Computed values

DD-r²SCAN run on beta-trisilicon tetranitride, niobium at the silicon position (Nb_Si), net spin 0 μB at charge +1 and 1 μB at charge 0 (remark: such values missed their lab check) finished: relaxation energy in charge state +1, from the equilibrium geometry of charge state 0 = 0.75 eV, dimensionless Huang–Rhys coupling constant S for the defect relaxing in charge state +1 from its charge 0 geometry = 11, effective phonon frequency ħΩ for charge state +1 in the +1/0 configuration coordinate diagram = 56 meV, relaxation energy in charge state 0, from the equilibrium geometry of charge state +1 = 0.75 eV, dimensionless Huang–Rhys coupling constant S for the defect relaxing in charge state 0 from its charge +1 geometry = 12, effective phonon frequency ħΩ for charge state 0 in the +1/0 configuration coordinate diagram = 54 meV
r2SCAN run on diamond cubic Si [Fd-3m], interstitial vanadium (V, which isn't a vacancy), net spin 3 μB at charge +2 and 4 μB at charge +1 (remark: this level is far from its measurements; such values missed their lab check) finished: relaxation energy in charge state +2, from the equilibrium geometry of charge state +1 = 0.02 eV, dimensionless Huang–Rhys coupling constant S for the defect relaxing in charge state +2 from its charge +1 geometry = 0.60, effective phonon frequency ħΩ for charge state +2 in the +2/+1 configuration coordinate diagram = 31 meV, relaxation energy in charge state +1, from the equilibrium geometry of charge state +2 = 0.02 eV, dimensionless Huang–Rhys coupling constant S for the defect relaxing in charge state +1 from its charge +2 geometry = 0.59, effective phonon frequency ħΩ for charge state +1 in the +2/+1 configuration coordinate diagram = 31 meV
HSE06 run on wurtzite AlN [P63mc], C on N's site, net spin 1 μB at charge +4 and 0 μB at charge +3 (remark: it has rearranged away from the named sites; one charge is never the lowest (negative U); an unsure charge correction; such values missed their lab check) finished: relaxation energy in charge state +4, from the equilibrium geometry of charge state +3 = 1.29 eV, dimensionless Huang–Rhys coupling constant S for the defect relaxing in charge state +4 from its charge +3 geometry = 27, effective phonon frequency ħΩ for charge state +4 in the +4/+3 configuration coordinate diagram = 43 meV, relaxation energy in charge state +3, from the equilibrium geometry of charge state +4 = 1.23 eV, dimensionless Huang–Rhys coupling constant S for the defect relaxing in charge state +3 from its charge +4 geometry = 31, effective phonon frequency ħΩ for charge state +3 in the +4/+3 configuration coordinate diagram = 35 meV
r2SCAN run on β-gallia [#12], lithium at the gallium position (Li_Ga), on the Ga site with 4 O neighbours at a mean 1.84 Å, net spin 3 μB at charge +1 and 2 μB at charge 0, in a metastable form at charge 0 (remark: the spin is unsure; from an extrapolated curve; such values missed their lab check) finished: relaxation energy in charge state +1, from the equilibrium geometry of charge state 0 = 0.68 eV, dimensionless Huang–Rhys coupling constant S for the defect relaxing in charge state +1 from its charge 0 geometry = 15
HISS run on orthorhombic HfO2 (hafnium dioxide) [#29], tantalum at the hafnium position (Ta_Hf), net spin 2 μB at charge -1 and 1 μB at charge -2 (remark: one charge is never the lowest (negative U); from an extrapolated curve; such values missed their lab check) finished: relaxation energy in charge state -2, from the equilibrium geometry of charge state -1 = 1.50 eV, dimensionless Huang–Rhys coupling constant S for the defect relaxing in charge state -2 from its charge -1 geometry = 56
HSE06 run on InGaZnO4 [P2/m], N on O's site, with its cations ordered, on the O site with 2 Ga + 2 Zn neighbours at a mean 2.03 Å, net spin 2 μB at charge +1 and 1 μB at charge 0, in a metastable form at charge +1 (remark: one charge is never the lowest (negative U); from an extrapolated curve; such values missed their lab check) finished: relaxation energy in charge state +1, from the equilibrium geometry of charge state 0 = 0.66 eV, dimensionless Huang–Rhys coupling constant S for the defect relaxing in charge state +1 from its charge 0 geometry = 19
HSE06 run on alpha-quartz silicon dioxide, boron at the silicon position (B_Si), net spin 1 μB at charge 0 and 0 μB at charge -1 (remark: such values missed their lab check) finished: relaxation energy in charge state 0, from the equilibrium geometry of charge state -1 = 1.05 eV, relaxation energy in charge state -1, from the equilibrium geometry of charge state 0 = 2.60 eV
DD-r²SCAN run on sinoite (disilicon dinitride oxide), oxygen-site vacancy (V_O), net spin 0 μB at charge +2 and 1 μB at charge +1 (remark: one charge is never the lowest (negative U); such values missed their lab check) finished: relaxation energy in charge state +2, from the equilibrium geometry of charge state +1 = 2.10 eV, dimensionless Huang–Rhys coupling constant S for the defect relaxing in charge state +2 from its charge +1 geometry = 66, effective phonon frequency ħΩ for charge state +2 in the +2/+1 configuration coordinate diagram = 29 meV, relaxation energy in charge state +1, from the equilibrium geometry of charge state +2 = 2.31 eV, dimensionless Huang–Rhys coupling constant S for the defect relaxing in charge state +1 from its charge +2 geometry = 61, effective phonon frequency ħΩ for charge state +1 in the +2/+1 configuration coordinate diagram = 35 meV
HISS run on diamond (carbon), substitutional iron (Fe_C), net spin 0 μB at charge 0 and 1 μB at charge -1 (remark: such values missed their lab check) finished: relaxation energy in charge state 0, from the equilibrium geometry of charge state -1 = 0.31 eV, dimensionless Huang–Rhys coupling constant S for the defect relaxing in charge state 0 from its charge -1 geometry = 5.8, effective phonon frequency ħΩ for charge state 0 in the 0/-1 configuration coordinate diagram = 52 meV, relaxation energy in charge state -1, from the equilibrium geometry of charge state 0 = 0.28 eV, dimensionless Huang–Rhys coupling constant S for the defect relaxing in charge state -1 from its charge 0 geometry = 5.4, effective phonon frequency ħΩ for charge state -1 in the 0/-1 configuration coordinate diagram = 52 meV
DD-r²SCAN run on zinc blende Si0.5Ge0.5, vacancy–gallium defect pair (V_Si–Ga_Si), an ordered alloy, net spin 1 μB at charge -2 and 0 μB at charge -3 (remark: the same atoms are lower as another defect; the pair isn't bound at some charges; such values missed their lab check) finished: relaxation energy in charge state -2, from the equilibrium geometry of charge state -3 = 0.13 eV, dimensionless Huang–Rhys coupling constant S for the defect relaxing in charge state -2 from its charge -3 geometry = 9.2, effective phonon frequency ħΩ for charge state -2 in the -2/-3 configuration coordinate diagram = 14 meV, relaxation energy in charge state -3, from the equilibrium geometry of charge state -2 = 0.14 eV, dimensionless Huang–Rhys coupling constant S for the defect relaxing in charge state -3 from its charge -2 geometry = 9.4, effective phonon frequency ħΩ for charge state -3 in the -2/-3 configuration coordinate diagram = 15 meV
HISS run on c-indium sesquioxide, indium-site vacancy (V_In), on the In site with 6 O neighbours at a mean 2.19 Å, net spin 2 μB at charge +1 and 1 μB at charge 0 (remark: the same atoms are lower as another defect; such values missed their lab check) finished: relaxation energy in charge state +1, from the equilibrium geometry of charge state 0 = 1.20 eV, dimensionless Huang–Rhys coupling constant S for the defect relaxing in charge state +1 from its charge 0 geometry = 37, effective phonon frequency ħΩ for charge state +1 in the +1/0 configuration coordinate diagram = 28 meV, relaxation energy in charge state 0, from the equilibrium geometry of charge state +1 = 1.27 eV, dimensionless Huang–Rhys coupling constant S for the defect relaxing in charge state 0 from its charge +1 geometry = 36, effective phonon frequency ħΩ for charge state 0 in the +1/0 configuration coordinate diagram = 32 meV
HSE06 run on wurtzite GaN [P63mc], Ru on Ga's site, net spin 1 μB at charge 0 and 2 μB at charge -1, in a metastable form at charge -1 (remark: such values missed their lab check) finished: relaxation energy in charge state 0, from the equilibrium geometry of charge state -1 = 0.64 eV, dimensionless Huang–Rhys coupling constant S for the defect relaxing in charge state 0 from its charge -1 geometry = 12, effective phonon frequency ħΩ for charge state 0 in the 0/-1 configuration coordinate diagram = 47 meV, relaxation energy in charge state -1, from the equilibrium geometry of charge state 0 = 0.62 eV, dimensionless Huang–Rhys coupling constant S for the defect relaxing in charge state -1 from its charge 0 geometry = 12, effective phonon frequency ħΩ for charge state -1 in the 0/-1 configuration coordinate diagram = 44 meV
r2SCAN run on monoclinic ZrO2 [P21/c], Re on Zr's site, net spin 3 μB at charge 0 and 2 μB at charge -1 (remark: from an extrapolated curve; such values missed their lab check) finished: relaxation energy in charge state -1, from the equilibrium geometry of charge state 0 = 0.59 eV, dimensionless Huang–Rhys coupling constant S for the defect relaxing in charge state -1 from its charge 0 geometry = 11
HSE06 run on 4H-SiC [P63mc], Nb on Si's site, on the quasi-cubic site of Si, net spin 0 μB at charge +1 and 1 μB at charge 0 (remark: such values missed their lab check) finished: relaxation energy in charge state +1, from the equilibrium geometry of charge state 0 = 0.37 eV, dimensionless Huang–Rhys coupling constant S for the defect relaxing in charge state +1 from its charge 0 geometry = 7.1, effective phonon frequency ħΩ for charge state +1 in the +1/0 configuration coordinate diagram = 45 meV, relaxation energy in charge state 0, from the equilibrium geometry of charge state +1 = 0.34 eV, dimensionless Huang–Rhys coupling constant S for the defect relaxing in charge state 0 from its charge +1 geometry = 6.8, effective phonon frequency ħΩ for charge state 0 in the +1/0 configuration coordinate diagram = 42 meV
DD-r²SCAN run on alpha-Al2O3 [R-3c], Sb on Al's site, net spin 0 μB at charge +2 and 1 μB at charge +1 (remark: one charge is never the lowest (negative U); such values missed their lab check) finished: relaxation energy in charge state +2, from the equilibrium geometry of charge state +1 = 2.04 eV, dimensionless Huang–Rhys coupling constant S for the defect relaxing in charge state +2 from its charge +1 geometry = 35, effective phonon frequency ħΩ for charge state +2 in the +2/+1 configuration coordinate diagram = 52 meV, relaxation energy in charge state +1, from the equilibrium geometry of charge state +2 = 2.18 eV, dimensionless Huang–Rhys coupling constant S for the defect relaxing in charge state +1 from its charge +2 geometry = 37, effective phonon frequency ħΩ for charge state +1 in the +2/+1 configuration coordinate diagram = 53 meV
HSE06 run on alpha-GeSe [Pnma], interstitial Cr (remark: a lower state may be missing; unreliable, as a larger cell changes the relaxation energy greatly; this method missed its lab check on levels) finished: d_FC (electron capture, initial charge state +2) = 0.29 eV, average phonon energy for electron capture in charge state +2 = 16 meV